First-principles data

Compound  Symmetry  Theory  Mean atomic volume [Å3/atom]
Sn$_3$SiS$_6$  R3  DFT (LDA)  22.2